Computed values

## Hf4SnSiC2 (space group P-6m2)
HSE06 results
calculated band gap: 0.00 eV

## Ta2PtGa3 (space group P63/mmc)
r2SCAN results
calculated band gap with spin-orbit coupling: 0.00 eV

## HfTa6Mo2 (space group #12)
r2SCAN results
interband ε2 (0.5 eV): 104
interband ε2 (0.75 eV): 58
interband ε2 (1 eV): 35
interband ε2 (1.25 eV): 28
interband ε2 (1.5 eV): 23
interband ε2 (2 eV): 17

## Cu2P (space group Fm-3m)
r2SCAN results
energy of formation: -0.12 eV/atom

## Sm2TmIn3Se6 (space group #12)
r2SCAN+rVV10 results
volume: 28.4 Å³/atom

## In2ZrS3 (space group #11)
r2SCAN+rVV10 results
energy above hull: 32 meV/atom
cohesive energy: 4.53 eV/atom
density: 4.71 g/cm³

## RbKS2 (space group P-62m)
r2SCAN+rVV10 shifted to the HSE06 gap results
refractive index at 589 nm (across c): 1.74
refractive index at 589 nm (along c): 2.00

## EuAg2GeSe4 (space group I222)
r2SCAN+rVV10 results
band centre from the valence band top (filled shells, Ge 4s): -10.96 eV
electrons per atom (filled shells, Ge 4p): 2.3
electrons per atom (filled shells, Se 4p): 4.6
band centre from the valence band top (filled shells, Se 4p): -3.97 eV